Compound; Space group; Functional; Result
Sr₂CuAg; P4/mmm, #123; PET-OMAD-S (machine-learned potential); energy of formation -0.06 eV per atom
Lu3Si2N3O4; I-4m2; DFT (PBEsol); volume 10.1 Å³ per atom